Computed values

Compound  Symmetry  System  Method  Remark  Result
Mg4Mn4Si3Ge  I4mm  +1% uniaxial strain along [110]  PBEsol  not the ground state  lowest zone-center optical phonon frequency (negative if imaginary) 112.3 cm-1
Hf5ZrO3  No. 157  -  PBEsol  -  lowest zone-center optical phonon frequency (negative if imaginary) 91.97 cm-1
TiRh4  No. 139  -  MACE-MPA-0 (machine-learned potential)  -  lowest zone-center optical phonon frequency (negative if imaginary) 77.92 cm-1
BaBiO2Br  No. 107  in the BaBiO2I lattice  PBEsol  -  lowest zone-center optical phonon frequency (negative if imaginary) 53.64 cm-1; mean electronic dielectric constant ε_∞ 4.945; isotropically averaged refractive index n(λ → ∞) 2.224; birefringence Δn (n_e − n_o) -0.271
wurtzite-derived Mg2PN3  -  +0.5% [001] uniaxial strain  r2SCAN  -  lowest zone-center optical phonon frequency (negative if imaginary) 239.4 cm-1; mean electronic dielectric constant ε_∞ 3.971; isotropically averaged refractive index n(λ → ∞) 1.993
CuC4N2H4Cl2  No. 12  at p = 3 GPa  r2SCAN+D3(BJ)  -  lowest zone-center optical phonon frequency (negative if imaginary) 108.9 cm-1
CaPd3B  No. 99  -  HSE12s  -  lowest zone-center optical phonon frequency (negative if imaginary) 104.2 cm-1
Be2HgSSe2  No. 36  -  r2SCAN  -  lowest zone-center optical phonon frequency (negative if imaginary) 41.71 cm-1; mean electronic dielectric constant ε_∞ 6.600; isotropically averaged refractive index n(λ → ∞) 2.569
Y6BiO12  No. 148  -4.5% equibiaxial strain in (11-20)  MACE-MPA-0 (machine-learned potential)  -  lowest zone-center optical phonon frequency (negative if imaginary) 98.68 cm-1
YPd3P  I4mm  -  r2SCAN  -  lowest zone-center optical phonon frequency (negative if imaginary) 104.9 cm-1
Y2ScRh3Ni3In3  Imm2  +1% biaxial strain in the (010) plane  PBEsol  -  lowest zone-center optical phonon frequency (negative if imaginary) 53.25 cm-1
LiZrSe2  No. 164  +0.75% [0001] uniaxial strain  r2SCAN  -  lowest zone-center optical phonon frequency (negative if imaginary) 142.6 cm-1
LaScCu2O4  No. 164  -  PBEsol  -  lowest zone-center optical phonon frequency (negative if imaginary) 35.68 cm-1
PdNiO2  No. 166  -  PBEsol  -  lowest zone-center optical phonon frequency (negative if imaginary) 147.6 cm-1
V4Ir  No. 12  -  MACE-MPA-0 (machine-learned potential)  -  lowest zone-center optical phonon frequency (negative if imaginary) 110.4 cm-1
bromine pentafluoride  No. 36  at p = 4.5 GPa  r2SCAN+D3(BJ)  -  lowest zone-center optical phonon frequency (negative if imaginary) -61.15 cm-1
LaAuSn  No. 186  +2% equibiaxial strain in (0001)  r2SCAN  -  lowest zone-center optical phonon frequency (negative if imaginary) 50.67 cm-1
full-Heusler MnCo2Al  -  +0.8% equibiaxial strain in (001)  PBEsol  -  lowest zone-center optical phonon frequency (negative if imaginary) 240.6 cm-1
YPd7  No. 225  -  PBEsol  -  lowest zone-center optical phonon frequency (negative if imaginary) 95.86 cm-1; electron-phonon coupling constant λ 0.193; mean free path of electrons at 300 K 11.76 nm
MnGa2S4  I-4  -  PBEsol  -  lowest zone-center optical phonon frequency (negative if imaginary) 99.30 cm-1
hexagonal cadmium selenide  -  +1% equibiaxial strain in (10-10)  r2SCAN  -  lowest zone-center optical phonon frequency (negative if imaginary) 34.63 cm-1
AuCdCuZn  No. 216  -  PBEsol  -  lowest zone-center optical phonon frequency (negative if imaginary) 103.8 cm-1
PrAgGa2Al  I-4m2  -  PET-OMat-S (machine-learned potential)  -  lowest zone-center optical phonon frequency (negative if imaginary) 60.28 cm-1
IrWO5  No. 107  -  HSE06  doubtful  lowest zone-center optical phonon frequency (negative if imaginary) -2484 cm-1